Simulation summary

Formula & Symmetry & System & Functional & Remark & Surface energy [J/m²] \\
\hline
NaRhS$_{2}$ (10$\bar{1}$0) & P$\bar{3}$m1 & thickness t = 9.3 Å & rev-vdW-DF2 & doubtful: it includes the strain energy of another functional's geometry & 0.94 \\
ordered Ga$_{0.5}$Al$_{0.5}$As$_{0.5}$Sb$_{0.5}$ (110) & Pmc2$_{1}$ & thickness t = 14.4 Å & WC & doubtful: it includes the strain energy of another functional's geometry & 0.55 \\
MgLaPd (10$\bar{1}$0) & P$\bar{6}$2m & thickness t = 19.8 Å & r2SCAN meta-GGA & - & 1.03 \\
IrIn$_{2}$ (110) & Fm$\bar{3}$m & thickness t = 4.5 Å & r2SCAN meta-GGA & - & 1.11 \\
MgPdAuZn (110) & F$\bar{4}$3m & thickness t = 13.3 Å & rMS-RPBEl & doubtful: it includes the strain energy of another functional's geometry & 1.00 \\
nickel tantalate (100) & P4$_{2}$/mnm & thickness t = 9.5 Å & r2SCAN meta-GGA & - & 1.35 \\
Ba$_{6}$Sr$_{2}$Pd (111) & Fm$\bar{3}$m & thickness t = 7.2 Å & HSE06 hybrid DFT & doubtful: it includes the strain energy of another functional's geometry & 0.25 \\
Sc4GaC2Sb & P-6m2 & (11-20) surface, 6.6 Å film & r²SCAN+SOC & doubtful: it includes the strain energy of another functional's geometry & 1.33 \\
PrSF (100) & P4/nmm & thickness t = 5.8 Å & PET-OMat-S+D3(BJ) (machine-learned potential) & - & 1.09 \\
RuIr4 & I4/m & (100) surface, 9.0 Å film & PET-OMAD-S (machine-learned potential) & - & 3.47 \\
Rh3CoGa4 & P4/mmm & (110) surface, 10.5 Å film & HSE06 hybrid DFT & doubtful: it includes the strain energy of another functional's geometry & 1.52 \\
Fe3GaAl & R-3m & (10-11) surface, 8.3 Å film & r2SCAN meta-GGA & doubtful & 1.81 \\
InTeS$_{2}$ (11$\bar{2}$0) & R$\bar{3}$m & thickness t = 13.2 Å & r²SCAN+D3(BJ) & - & 0.51 \\
Y3ScAl4 & P4/mmm & (110) surface, 12.4 Å film & mBEEF & doubtful: it includes the strain energy of another functional's geometry & 1.11 \\
CaYPt$_{2}$ (110) & P4/mmm & thickness t = 12.2 Å & PET-OMat-S (machine-learned potential) & - & 0.87 \\
ScPt$_{3}$Ga$_{3}$ (0001) & R$\bar{3}$ & thickness t = 11.7 Å & optPBE-vdW & doubtful: it includes the strain energy of another functional's geometry & 1.29 \\
Nb$_{3}$Pd$_{2}$ (101) & I4/mmm & thickness t = 5.5 Å & r²SCAN+SOC & doubtful: it includes the strain energy of another functional's geometry & 2.29 \\
Sc$_{2}$AgGa$_{2}$ (010) & C2/m & thickness t = 4.2 Å & r²SCAN+SOC & doubtful: it includes the strain energy of another functional's geometry & 1.45 \\
Ta$_{5}$Nb$_{4}$Ru (101) & P4/mmm & thickness t = 9.5 Å & PET-MAD-S 1.6 (machine-learned potential) & - & 2.77 \\
BaPdP (100) & I4$_{1}$md & thickness t = 6.6 Å & MACE-MPA-0 (machine-learned potential) & - & 0.82 \\
ordered Sn$_{0.8}$Ge$_{0.2}$Te (100) & I4 & thickness t = 19.7 Å & r2SCAN meta-GGA & - & 0.22 \\
Zr$_{3}$RuRh$_{2}$ (10$\bar{1}$0) & P$\bar{3}$m1 & thickness t = 4.0 Å & HSE06 hybrid DFT & doubtful: it includes the strain energy of another functional's geometry & 1.94 \\
InSnBi (100) & I4mm & thickness t = 3.6 Å & DFT (PBEsol) & - & 0.45 \\
TaNi$_{6}$Cu$_{5}$ (001) & P2/m & thickness t = 6.1 Å & r²SCAN+rVV10 & - & 2.14 \\